bare Ru(0001), C atom (bonded to O and Cr, and to 3 Ru of the surface; one of 3 alike) of intact adsorbed Cr(CO)6, coverage 0.99 per nm² by r²SCAN on r²SCAN+rVV10 geometries (remark: at best metastable, as a reacted form is lower) => net Bader charge of the carbon atom in the ground state 0.35 e, Bader charge on C in the core-hole state, including the charge of the hole -0.32 e, screening electrons gained by the adsorbate with the core hole (Bader count, which overstates charge transfer) 1.08
hydroxylated α-Al2O3(0001), with 15.3 bridging OH per nm², C atom (in C2H5Al; bonded to 2 H and Al) of the adsorbed product of the step O-AlMe2* + O → O-AlMe(CH2)* + OH (earlier: AlMe3 monomer binds at O-H and loses Me as CH4), coverage 0.73 per nm² by r²SCAN on r²SCAN+rVV10 geometries (remark: the product may have lower forms; less sure, as electrons probably drifted into a level that the hole pulls down) => Bader charge on C in the core-hole state, including the charge of the hole -1.19 e, μ_spin(C) with the core hole 0.40 μ_B, screening electrons gained by the adsorbate with the core hole (Bader count, which overstates charge transfer) 0.28
clean (010) face of orthorhombic NiSi (Pnma, shortest axis b), C atom (bonded to H, 2 C and Mg; one of 5 alike) of adsorbed MgCp2 (with a ligand detached from its metal), coverage 0.89 per nm² by r²SCAN on r²SCAN+rVV10 geometries (remark: the thin slab distorts; the surface is metastable, as it has a lower form; partly dissociated, with a bond stretched by over 18%; at best metastable, as a reacted form is lower; a charge-transfer final state, so the main line may lie higher) => Bader charge on C in the core-hole state, including the charge of the hole -1.30 e, screening electrons gained by the adsorbate with the core hole (Bader count, which overstates charge transfer) 0.50
clean β-Ga2O3(010) surface, C atom (in C4H10AlO; bonded to H, O and 2 C) of reacted AlMe2(OiPr) (split into C4H10AlO (on Ga and O) and CH3 (on Ga)), coverage 0.73 per nm² by r²SCAN on r²SCAN+rVV10 geometries (remark: the surface is metastable, as it has a lower form; other products may be lower) => net Bader charge of the carbon atom in the ground state 0.50 e, Bader charge on C in the core-hole state, including the charge of the hole -0.57 e, screening electrons gained by the adsorbate with the core hole (Bader count, which overstates charge transfer) 0.18
W(110)-(2×1)-O (θ = 1/2, 3-fold hollow sites), C atom (in CH3; bonded to 3 H, and to 3 W of the surface) of the adsorbed product of the step AlMe3 → AlMe2* + Me*, coverage 0.88 per nm² by r²SCAN on r²SCAN+rVV10 geometries (remark: the product may have lower forms) => net Bader charge of the carbon atom in the ground state -0.56 e, Bader charge on C in the core-hole state, including the charge of the hole -1.27 e, screening electrons gained by the adsorbate with the core hole (Bader count, which overstates charge transfer) 0.52
a-SiO2 carrying 2.1 trimethylsilyloxy groups and 2.1 OH per square nanometre, C atom (in C3H6O2; bonded to 2 O and C, and to C of the surface) of reacted EtCOOH (turned into C4H9O2 (with CH3 from the slab, on Si)), coverage 0.69 per nm² by r²SCAN on r²SCAN+rVV10 geometries (remark: one small patch, and a learned potential made the glass; the surface is metastable, as it has a lower form; other products may be lower) => net Bader charge of the carbon atom in the ground state 1.05 e, Bader charge on C in the core-hole state, including the charge of the hole -0.06 e, screening electrons gained by the adsorbate with the core hole (Bader count, which overstates charge transfer) 0.65
4H-SiC, (C(Si) + N(C)) complex, 4H polytype, charge -1, on the Si site with 4 C at 1.88 to 1.89 Å and the C site with 4 Si at 1.88 to 1.90 Å, atom: C with 3 C at 1.61 to 1.62 Å, part of the defect by r²SCAN => net Bader charge on C in the ground state -0.30 e
a-InGaZnO4 with OH coverage of 6.9 nm⁻², C atom (in C6H17HfN2O; bonded to 2 H, N and C; C-N 1.49 Å, C-C 1.52 Å) of the adsorbed product of the step O-Hf(NEtMe)3* + H2O → O-Hf(NEtMe)2(OH)* + HNEtMe (earlier: Hf(NEtMe)4 binds at O-H and loses NEtMe as HNEtMe), coverage 0.86 per nm² by r²SCAN on r²SCAN+rVV10 geometries (remark: one small patch, and a learned potential made the glass; the surface is metastable, as it has a lower form; the product may have lower forms) => net Bader charge of the carbon atom in the ground state 0.35 e, Bader charge on C in the core-hole state, including the charge of the hole -0.75 e, screening electrons gained by the adsorbate with the core hole (Bader count, which overstates charge transfer) 0.16
clean β-Si3N4(10-10) surface, C atom (bonded to 3 H and Si; C-Si 1.87 Å) of intact adsorbed SiMe3(NMe2), coverage 0.76 per nm² by r²SCAN on r²SCAN+rVV10 geometries (remark: a bond of the surface opens) => net Bader charge of the carbon atom in the ground state -0.74 e, Bader charge on C in the core-hole state, including the charge of the hole -1.41 e, screening electrons gained by the adsorbate with the core hole (Bader count, which overstates charge transfer) 0.10
O/TiN(111) (1 ML in bulk-continuation N sites, 1/3 of the O present as OH), C atom (in C2H6Al; bonded to 3 H and Al; C-Al 1.99 Å) of the adsorbed product of the step O-H* + AlMe3 → O-AlMe2* + CH4, coverage 1.08 per nm² by r²SCAN on r²SCAN+rVV10 geometries (remark: an idealized termination; the product may have lower forms; the hole is probably overscreened in this small cell) => Bader charge on C in the core-hole state, including the charge of the hole -1.36 e, screening electrons gained by the adsorbate with the core hole (Bader count, which overstates charge transfer) 0.22
(OH + H)/GaN(10-10) (one Ga-OH bond per top Ga, one N-H bond per top N), C atom (in C3H9Si; bonded to 3 H and Si; one of 3 alike) of reacted SiMe3Cl (split into C3H10OSi (with OH from the slab, with no bond to the surface) and Cl (on Ga)), coverage 1.01 per nm² by r²SCAN on r²SCAN+rVV10 geometries (remark: other products may be lower) => net Bader charge of the carbon atom in the ground state -0.73 e, Bader charge on C in the core-hole state, including the charge of the hole -1.41 e, screening electrons gained by the adsorbate with the core hole (Bader count, which overstates charge transfer) 0.10, spread of initial-state C 1s binding-energy shifts over like sites (maximum minus minimum) 0.08 eV
uncovered (111) face of copper, C atom (in a molecule with no bond to the surface; bonded to 2 H, C and Si) of intact adsorbed Si(nPr)Cl3, coverage 1.14 per nm² by r²SCAN on r²SCAN+rVV10 geometries (remark: at best metastable, as a reacted form is lower) => net Bader charge of the carbon atom in the ground state -0.81 e, Bader charge on C in the core-hole state, including the charge of the hole -1.44 e, screening electrons gained by the adsorbate with the core hole (Bader count, which overstates charge transfer) 0.33